First-principles data

When a free-standing 2D crystal of trigonal CoMn2O6 (P-31m, #162) (2 layers) is calculated with HSE06+D3(BJ), the electron affinity χ is 6.6 eV.
When hexagonal V4N2PAs (P-6m2, #187) is calculated with DFT-PBEsol, the elastic stiffness constant C33 is 383.1 GPa, the elastic stiffness constant C44 is 126.8 GPa, the Poisson's ratio (Voigt–Reuss–Hill average) is 0.298, the polycrystalline longitudinal elastic wave velocity v_l is 7.714 km s⁻¹, the transverse acoustic velocity v_T in polycrystalline form is 4.139 km s⁻¹ and the elastic Debye temperature θ_D is 618.4 K.
We ran DFT-PBEsol on YNiGa2 (Cmcm) and found that its N(E) within ~0.2 eV of E_F is 0.424 states/eV per atom.
When a neutral Pt interstitial in tetragonal Zn4Pt5Zr (P4/mmm, #123) (40-atom cell) is calculated with r²SCAN+rVV10+SOC, the N(E) within ~0.4 eV of E_F is 0.345 states/eV per atom.